Simulation summary

Q: What does r²SCAN give for N_O near the interface of an a-SiO₂ layer on a-InGaZnO₄ (model #2) (1.8 Å into the a-SiO₂ from interface 1) (remark: one site in one model; one charge is only metastable; the same calculation in HSE06 missed its lab check)?
A: The (0/-1) charge transition level above the a-InGaZnO₄ VBM is 1.65 eV.